SrGa2As2 [P6_3/mmc, No. 194] by HSE06 hybrid DFT → calculated bandgap 0.36 eV
Sc2Hf3Ti7N12 [P4/mmm, No. 123] by r2SCAN meta-GGA → total magnetic moment per atom 0.00 μB/atom